Calculated properties

orthorhombic cesium silver copper bromide CsAgCu<sub>2</sub>Br<sub>4</sub> (I222, orthorhombic) by r²SCAN+rVV10 shifted to the HSE06 gap -> refractive index along the a axis at 589 nm 1.93, index of refraction for b-polarized light (589 nm) 1.89, index of refraction for c-polarized light (589 nm) 1.90
monoclinic barium aluminum chloride BaAlCl<sub>5</sub> (C2/c, monoclinic) by r²SCAN+rVV10 shifted to the HSE06 gap -> 589 nm refractive index along an indicatrix axis inclined at 19° to a 1.58, index of refraction for b-polarized light (589 nm) 1.58, RI at 589 nm (47° from the c axis) 1.62
monoclinic potassium lithium iridium oxide K<sub>3</sub>LiIrO<sub>4</sub> (C2/c, monoclinic) by r²SCAN shifted to the HSE06 gap -> index of refraction for b-polarized light (589 nm) 1.88, RI at 589 nm (10° from the c axis) 1.91, refractive index (589 nm, nearly ⊥ bc plane) 2.13
monoclinic LiPb<sub>2</sub>SbTe<sub>4</sub> (P2/m, monoclinic) by r²SCAN+rVV10 shifted to the HSE06 gap -> index of refraction for b-polarized light (589 nm) 3.71, 589 nm refractive index along an indicatrix axis inclined at 52° to a 3.57, RI at 589 nm (33° from the c axis) 3.62
triclinic (N<sub>2</sub>)(AsF<sub>5</sub>) (P1, triclinic) by r²SCAN+rVV10 shifted to the HSE06 gap -> refractive index for 589 nm light polarised at an angle of 4° to the b-axis 1.35, 589 nm refractive index along an indicatrix axis inclined at 44° to a 1.36, RI at 589 nm (30° from the c axis) 1.43
monoclinic C<sub>16</sub>H<sub>16</sub>N<sub>2</sub>O<sub>4</sub>Zn (P2/c, monoclinic) by r²SCAN+rVV10 shifted to the HSE06 gap -> 589 nm refractive index along an indicatrix axis inclined at 47° to a 1.74, RI at 589 nm (22° from the c axis) 1.76, index of refraction for b-polarized light (589 nm) 1.84
monoclinic Bi<sub>2</sub>Te<sub>3</sub> (dibismuth tritelluride) (C2/m, monoclinic) by r²SCAN shifted to the HSE06 gap+SOC -> index of refraction for b-polarized light (589 nm) 4.52, RI at 589 nm (27° from the c axis) 4.08, 589 nm refractive index along an indicatrix axis inclined at 33° to a 5.35 [lab value: Bi2Te3 (phase not stated): refractive index = 9.2 (single crystal, in the basal plane, over 8-14 um wavelength)]
tetragonal Y<sub>2</sub>MoSiO<sub>8</sub> (I-4, tetragonal) by r²SCAN shifted to the HSE06 gap -> n(E ⊥ c) at 589 nm 2.16, index of refraction for c-polarized light (589 nm) 2.04
monoclinic niobium tungsten oxide NbWO<sub>5</sub> (C2/c, monoclinic) by r²SCAN+U shifted to the HSE06 gap -> index of refraction for c-polarized light (589 nm) 2.54, index of refraction for b-polarized light (589 nm) 2.71, refractive index at 589 nm normal to the bc plane 3.15
trigonal magnesium cadmium tin fluoride MgCdSnF<sub>6</sub> (P312, trigonal) by r²SCAN shifted to the HSE06 gap -> n(E ⊥ c) at 589 nm 1.68, index of refraction for c-polarized light (589 nm) 1.67
PdCr(NH3)4O4 (I41/amd) by r²SCAN+rVV10 shifted to the HSE06 gap -> n(E ⊥ c) at 589 nm 1.88, index of refraction for c-polarized light (589 nm) 1.81
TlSrSBr (R3m) by r²SCAN+rVV10 shifted to the HSE06 gap -> n(E ⊥ c) at 589 nm 2.26, index of refraction for c-polarized light (589 nm) 2.27